Computed values

We ran r2SCAN on BaIrGe [P213] and found that its Ir–Ge nearest-neighbor distance is 2.42 Å and its Ba–Ir nearest-neighbor distance is 3.05 Å. We ran r²SCAN+rVV10 on K8P2Po [Immm] and found that its nearest-neighbour K–K distance is 3.28 Å, its K–P nearest-neighbor distance is 3.31 Å and its K–Po nearest-neighbor distance is 3.59 Å. When Y6Cu2Au [Immm] is calculated with r2SCAN, the nearest-neighbour Cu–Cu distance is 2.36 Å, the Y–Cu nearest-neighbor distance is 2.78 Å and the Y–Au nearest-neighbor distance is 3.03 Å. When La3Mg2Au3Sn [Amm2] is calculated with r2SCAN, the Mg–Au nearest-neighbor distance is 2.79 Å, the Au–Sn nearest-neighbor distance is 3.02 Å and the La–Au nearest-neighbor distance is 3.12 Å. We ran r2SCAN on NiRuSi [Pnma] and found that its Ni–Si nearest-neighbor distance is 2.33 Å and its Ru–Si nearest-neighbor distance is 2.40 Å. We ran r2SCAN on Th2ScB6C3 [P6/mmm] and found that its B–C nearest-neighbor distance is 1.51 Å, its Sc–B nearest-neighbor distance is 2.54 Å and its Th–C nearest-neighbor distance is 2.62 Å. When K2CrRh2S6 [C2/m] is calculated with r2SCAN, the Rh–S nearest-neighbor distance is 2.38 Å, the Cr–S nearest-neighbor distance is 2.42 Å and the K–S nearest-neighbor distance is 3.14 Å. We ran r2SCAN on ScCuBi2 [P4/nmm] and found that its Cu–Bi nearest-neighbor distance is 2.73 Å, its nearest-neighbour Bi–Bi distance is 3.13 Å and its Sc–Cu nearest-neighbor distance is 3.14 Å.